DFT results

According to DFT (r2SCAN), quartz-type GaPO4 (300 K) has a percent of heat-carrying phonon scattering due to four-phonon processes of 5 and an off-diagonal contribution to lattice thermal conductivity in percent of 6.